Simulation summary

At the DFT (PBEsol) level, CaAsO3 in Fm-3m shows a mean atomic volume of 11.7 Å³/atom.
At the DFT (LDA) level, ZrTiN2 (zirconium titanium nitride) in R-3m shows a density of states within about 0.2 eV of the Fermi energy of 0.406 states/eV per atom and an average electron speed at the Fermi level of 6.674 10⁵ m/s.
At the MACE-MPA-0+D3(BJ) (machine-learned potential) level, Cu2InGaO4 (copper indium gallium oxide) in P-3m1 (+1.5% uniaxial strain along [0001], other dimensions held) shows a ΔE vs. the undeformed cell of 3.084 meV atom⁻¹ and a uniaxial stress (tension positive) of 5.127 GPa.
According to r²SCAN+D3(BJ), ZrTiSe4 (zirconium titanium selenide) in P2/m (-2.4% biaxial strain in the (100) plane) has a cell parameter a of 6.161 Å, a b lattice parameter of 3.582 Å, a lattice parameter c of 6.208 Å, a ρ of 5.514 g cm⁻³, a mean nearest-neighbour (NN) spacing of 2.574 Å and a distance from zirconium to the closest atom in its first coordination shell of 2.646 Å.